DFT (LDA) predicts that TiRhCu2 (P4/mmm) has a formation energy of -0.3 eV per atom.

PBEsol+D3 predicts that ZnCaNa2F6 (Fm-3m) has a formation energy of -2.9 eV per atom.

r²SCAN+SOC gives AuBa2 (Fm-3m) a formation energy of -0.5 eV per atom.

DFT (LDA) predicts that TiCdTeO6 (P312) has a formation energy of -2.1 eV per atom.

hybrid DFT (HSE06) gives HfY2MgO6 (R-3) a formation energy of -3.4 eV per atom.

MS0 gives BiMg2Ba4AsSb2 (Pm) (remark: doubtful: it includes the strain energy of another functional's geometry) a formation energy of -1.0 eV per atom.

DFT (r2SCAN) predicts that Cr2Mo6Zr3Hf (R3m) has a formation energy of -0.1 eV per atom.

WC gives Zn2KRbSb2 (P-3m1) a formation energy of -0.4 eV per atom.